First-principles data

crystal & symmetry & case & theory & remark & E(pair) − E(isolated defects) [eV] \\
\hline
triclinic Ga$_{13}$Pb$_2$Al$_{10}$N$_{25}$ & P1 & dopants close together & PBEsol+D3 & doubtful: it includes the strain energy of another functional's geometry & -0.335 \\
monoclinic Ca$_3$Ta$_3$WN$_7$Cl & Cm & dopants close together & HISS & doubtful: it includes the strain energy of another functional's geometry & -3.917 \\
YIn7P8 & Fmmm & close pair & HSE06 hybrid DFT & doubtful: it includes the strain energy of another functional's geometry & -0.087 \\
monoclinic Pt$_7$SbS$_8$ & C2 & dopants close together & DFT-LDA & doubtful: it includes the strain energy of another functional's geometry & -0.909 \\